Calculated properties

Task: estimate the r²SCAN+rVV10 result for AgF2 (Cmce).
Answer: bulk modulus B_0 63 GPa

Q: What does r2SCAN give for SrZrF6 (#225)?
A: The bulk modulus B_0 is 51 GPa.

Q: What does r2SCAN give for CoNi6Rh (#123)?
A: The bulk modulus B_0 is 219 GPa.

Task: estimate the r²SCAN+rVV10 result for C14H18Cl2N2Pd (#2).
Answer: bulk modulus B_0 12 GPa